Simulation summary

Task: estimate the DFT-PBEsol result for Ag3Cu4 (space group #166).
Answer: DOS near EF (about ±0.2 eV) 0.285 states/eV per atom, polycrystalline shear modulus in the Voigt-Reuss-Hill approximation 39.06 GPa, Hill-averaged Young's modulus 107.2 GPa, c11 209.1 GPa, c12 117.5 GPa and c13 99.04 GPa

Q: What does DFT-r2SCAN give for Zr3PtNi2Zn3 (space group P-62m)?
A: The DOS near EF (about ±0.2 eV) is 0.661 states/eV per atom.

Q: What does DFT (LDA) give for Ti2Ge (space group I4/mmm)?
A: The DOS near EF (about ±0.2 eV) is 0.972 states/eV per atom.

Q: What does DFT (LDA) give for a sheet of Ta2Te3 (space group P21/m) (2 layers)?
A: The DOS near EF (about ±0.2 eV) is 0.369 states/eV per atom.

Q: What does DFT-r2SCAN give for a film with its surfaces parallel to the (001) planes of Hf2O (t ≈ 8 Å, outermost Hf atoms replaced with Zr)?
A: The DOS near EF (about ±0.2 eV) is 0.681 states/eV per atom.

Q: What does vdW-DF2 give for a (001)-oriented Ge3Pd2 surface (space group #62) (t_film = 12.6 Å)?
A: The DOS near EF (about ±0.2 eV) is 0.366 states/eV per atom.

Task: estimate the optPBE-vdW result for a (110)-oriented Al2Co3W surface (space group #123) (t_film = 3.9 Å).
Answer: DOS near EF (about ±0.2 eV) 0.946 states/eV per atom, spin polarization near the Fermi level -25.05 % and largest single-site spin moment (m_max) 1.319 Bohr magnetons

Task: estimate the DFT-PBEsol result for a (001)-oriented GePtZr surface (space group #62) (t_film = 11.5 Å).
Answer: DOS near EF (about ±0.2 eV) 0.555 states/eV per atom

Q: What does HSEsol give for NTiZr (space group #12)?
A: The DOS near EF (about ±0.2 eV) is 0.529 states/eV per atom.

Q: What does r2SCAN+rVV10 give for a (001)-oriented Ge3Si3Ta2Ti surface (space group #5) (t_film = 20.0 Å)?
A: The DOS near EF (about ±0.2 eV) is 0.465 states/eV per atom.

Q: What does DFT-PBEsol give for a (110)-oriented Mo6NbTaTi surface (space group #42) (t_film = 8.6 Å)?
A: The DOS near EF (about ±0.2 eV) is 0.904 states/eV per atom.

Q: What does SCAN+rVV10 give for a film with its surfaces parallel to the (100) planes of NbPt (t ≈ 9 Å, outermost Nb atoms replaced with Ti)?
A: The DOS near EF (about ±0.2 eV) is 1.247 states/eV per atom.

Q: What does vdW-DF3-opt2 give for C5Ta4W (space group #12)?
A: The DOS near EF (about ±0.2 eV) is 0.332 states/eV per atom.

Task: estimate the DFT-r2SCAN result for Ir5Rh4 (space group #139).
Answer: DOS near EF (about ±0.2 eV) 0.961 states/eV per atom

Task: estimate the vdW-DF-cx result for a (100)-oriented AuGe2LaPd surface (space group #129) (t_film = 8.8 Å).
Answer: DOS near EF (about ±0.2 eV) 0.652 states/eV per atom

Task: estimate the r2SCAN+SOC result for a (110)-oriented Ba3Ge2Zn4 surface (space group #12) (t_film = 8.2 Å).
Answer: DOS near EF (about ±0.2 eV) 0.592 states/eV per atom

Task: estimate the DFT-r2SCAN result for a (100)-oriented LuPd2Si surface (space group #62) (t_film = 10.7 Å).
Answer: DOS near EF (about ±0.2 eV) 0.483 states/eV per atom

Task: estimate the DFT-HSE06 result for the (0001) surface of Hf6In2N (space group P-3m1) (5.1 Å film).
Answer: DOS near EF (about ±0.2 eV) 0.926 states/eV per atom

Q: What does DFT-PBEsol give for As2Ni5Sn (space group #71)?
A: The DOS near EF (about ±0.2 eV) is 0.673 states/eV per atom.

Q: What does rVV10 give for an ultrathin sheet of Te8TiWZr2 (space group #12) (N = 2 layers)?
A: The DOS near EF (about ±0.2 eV) is 0.624 states/eV per atom.

Task: estimate the optB88-vdW result for the (010) surface of Y5HfN6 (space group C2/m) (5.1 Å film).
Answer: DOS near EF (about ±0.2 eV) 0.275 states/eV per atom

Task: estimate the vdW-DF2 result for IrO4Ru (space group #65).
Answer: DOS near EF (about ±0.2 eV) 0.470 states/eV per atom

Task: estimate the DFT-PBEsol result for the (100) surface of YMnFeGe2 (space group I-4m2) (7.8 Å film).
Answer: DOS near EF (about ±0.2 eV) 0.809 states/eV per atom, spin polarization near the Fermi level -32.43 % and largest single-site spin moment (m_max) 2.817 Bohr magnetons

Task: estimate the r2SCAN+SOC result for an ultrathin sheet of HfS2Se2Ta (space group #8) (1 layer thick).
Answer: DOS near EF (about ±0.2 eV) 0.387 states/eV per atom

Task: estimate the DFT-PBEsol result for a (0001)-oriented Al6Cu2Ru surface (space group #164) (t_film = 10.2 Å).
Answer: DOS near EF (about ±0.2 eV) 0.472 states/eV per atom

Q: What does DFT (LDA) give for a (001)-oriented Pt2TiZn2 surface (space group #12) (t_film = 4.4 Å)?
A: The DOS near EF (about ±0.2 eV) is 0.663 states/eV per atom.

Task: estimate the DFT-HSE06 result for a (010)-oriented ordered Zr0.6Ti0.4N surface (space group #71) (t_film = 6.7 Å) (remark: doubtful).
Answer: DOS near EF (about ±0.2 eV) 0.339 states/eV per atom

Q: What does DFT-PBEsol give for a film with its surfaces parallel to the (100) planes of LaPdSb2 (approximately 9 Å thick)?
A: The DOS near EF (about ±0.2 eV) is 0.715 states/eV per atom.

Task: estimate the DFT-PBEsol result for a film with its surfaces parallel to the (110) planes of Au2Nb3 (t ≈ 10 Å, outermost Nb atoms replaced with Ti).
Answer: DOS near EF (about ±0.2 eV) 1.044 states/eV per atom, spin polarization near the Fermi level 1.80 % and largest single-site spin moment (m_max) 0.551 Bohr magnetons

Q: What does WC give for a (100)-oriented Mo3Ti2 surface (space group #12) (t_film = 19.0 Å)?
A: The DOS near EF (about ±0.2 eV) is 1.076 states/eV per atom.

Q: What does r2SCAN+rVV10 give for a (0001)-oriented Co2Ga2Sn surface (space group #164) (t_film = 4.9 Å)?
A: The DOS near EF (about ±0.2 eV) is 0.590 states/eV per atom.

Task: estimate the DFT-PBEsol result for a (110)-oriented CoCrTi2 surface (space group #123) (t_film = 10.4 Å).
Answer: DOS near EF (about ±0.2 eV) 0.990 states/eV per atom, spin polarization near the Fermi level -21.75 % and largest single-site spin moment (m_max) 2.126 Bohr magnetons